BaTiO3/SrSnO3 on SrSnO3(001); a dielectric-dependent hybrid+SOC; hole barrier from the first layer into the second 0.975 eV; computed first layer's gap 3.111 eV; computed second layer's gap 4.281 eV
Al0.3125Ga0.6875As0.9375P0.0625/Ge on Ge(110); HSE06+SOC; hole barrier from the first layer into the second -0.812 eV; computed first layer's gap 1.772 eV; computed second layer's gap 0.716 eV
PbZr0.75Hf0.25O3/BiScO3 on PbZr0.75Hf0.25O3(001); a dielectric-dependent hybrid+SOC; hole barrier from the first layer into the second 0.178 eV; computed first layer's gap 3.499 eV; computed second layer's gap 3.423 eV
interface of Al0.9375Ga0.0625P0.8125Sb0.1875 with Hg0.125Zn0.875S0.875Te0.125 (substrate: GaAs(110)); HSE06+SOC; hole barrier from the first layer into the second 0.574 eV; computed first layer's gap 1.648 eV; computed second layer's gap 1.994 eV
interface of β-(AlxGa1−x)2O3 (x = 0.75) with β-(AlxGa1−x)2O3 (x = 0.375) (substrate: β-Al0.75Ga1.25O3(010)); a dielectric-dependent hybrid+SOC (remark: this method failed a lab check: barrier for holes); hole barrier from the first layer into the second -0.157 eV
interface of CdS1−xSex (x = 0.0625) with InxAl1−xAs (x = 0.25) (substrate: MgS0.8125Te0.1875(110)); HSE06+SOC; hole barrier from the first layer into the second -1.107 eV; computed first layer's gap 2.024 eV; computed second layer's gap 1.936 eV
interface of KxAg1−xTaO3 (x = 0.5) with K0.5Na0.5Ta0.25Nb0.75O3 (substrate: PbSn0.5Ti0.5O3(001)); a dielectric-dependent hybrid+SOC; hole barrier from the first layer into the second 0.086 eV; computed first layer's gap 3.566 eV; computed second layer's gap 3.066 eV
Ge/GaP0.5625Sb0.4375 on GaAs(110); HSE06+SOC; hole barrier from the first layer into the second 0.276 eV; computed first layer's gap 0.711 eV; computed second layer's gap 1.209 eV